* LaCuO in P4/nmm: SevenNet-0 (machine-learned potential) volume per atom 20 Å³/atom